When the reaction Zr(CH2)(CH3)* → Zr(CH3)* + CH2* on Al-terminated D0₂₃-ZrAl3(110) is calculated with rev-vdW-DF2 (remark: the saddle has no imaginary mode on a rigid slab), the d(Zr–C) at the transition state for the bond being cleaved is 2.97 Å, the net adsorbate charge at the transition state from Bader analysis is -1.31 e and the ΔE_ZPE‡ for the forward reaction is 0.01 eV.